{"formula": "trigonal MnCo3Al2", "sg": "P-3m1, no. 164", "case": "ε_[0001] = -1.5%, uniaxial", "xc": "MS1", "magnetic moment [μ_B/atom]": 0.7}
{"formula": "monoclinic LiP2VS6", "sg": "P2/c, no. 13", "xc": "rev-vdW-DF2", "remark": "not the ground state", "D(E) averaged from about 0.4 eV below to about 0.4 eV above E_F [states/eV per atom]": 0.270, "spin polarization P close to the Fermi level [%]": 35.65, "largest on-site spin moment [μ_B]": 1.610}
{"formula": "monoclinic C14H24Ge2", "sg": "C2/m, no. 12", "xc": "PET-OMAD-S+D3(BJ) (machine-learned potential)", "enthalpy of formation [eV per atom]": 0.0}
{"formula": "tetragonal Ag3TlGa2Te6", "sg": "I-4, no. 82", "xc": "PET-OMAD-S (machine-learned potential)", "remark": "without LO-TO splitting", "ω_max(Γ) [cm⁻¹]": 200}
{"formula": "monoclinic SbP", "sg": "C2/m, no. 12", "case": "at 2 gigapascals", "xc": "DFT-HSE06", "D(E) averaged from about 0.2 eV below to about 0.2 eV above E_F [states/eV per atom]": 0.165, "average Fermi velocity [10⁵ m/s]": 14.25}
{"formula": "tetragonal MnAg2Ga", "sg": "P4/mmm, no. 123", "case": "using the MnCu2Ga cell parameters", "xc": "DFT-r2SCAN", "magnetic moment [μ_B/atom]": 0.0}
{"formula": "cubic TiMnPtIn", "sg": "F-43m, no. 216", "xc": "rSCAN", "remark": "doubtful", "D(E) averaged from about 0.2 eV below to about 0.2 eV above E_F [states/eV per atom]": 1.155, "average Fermi velocity [10⁵ m/s]": 2.699, "spin polarization P close to the Fermi level [%]": -58.27, "largest on-site spin moment [μ_B]": 3.500}
{"formula": "hexagonal UZnGa", "sg": "P63/mmc, no. 194", "xc": "DFT-PBEsol", "lowest zone-center optical phonon frequency (negative if imaginary) [cm⁻¹]": -33.33}
{"formula": "tetragonal WIr2Ga", "sg": "P4/mmm, no. 123", "xc": "MACE-MPA-0 (machine-learned potential)", "VRH shear modulus G [GPa]": 117.4, "VRH Young's modulus [GPa]": 309.7, "elastic stiffness c11 [GPa]": 564.2, "elastic stiffness c12 [GPa]": 160.8, "elastic stiffness c13 [GPa]": 227.8, "elastic stiffness c33 [GPa]": 299.1}
{"formula": "tetragonal AgIn3Sb3", "sg": "I4mm, no. 107", "xc": "DFT-HSE06", "calculated E_g [eV]": 0.0}
{"formula": "A15 Ta3Au", "sg": "Pm-3n", "xc": "TASK", "D(E) averaged from about 0.2 eV below to about 0.2 eV above E_F [states/eV per atom]": 1.206}
{"formula": "trigonal Co8NiAg", "sg": "P3m1, no. 156", "xc": "DFT (LDA)", "D(E) averaged from about 0.2 eV below to about 0.2 eV above E_F [states/eV per atom]": 0.854, "spin polarization P close to the Fermi level [%]": -56.89, "largest on-site spin moment [μ_B]": 1.563}